Simulation summary

HSE06 with spin-orbit coupling where it matters, over all directions gives YAsO4 (Cmcm) an electron band mass of 0.49 m_e. r²SCAN gives monoclinic gallium trichloride (GaCl$_3$) (P2$_1$/c, monoclinic) an electron band mass of 0.70 m_e.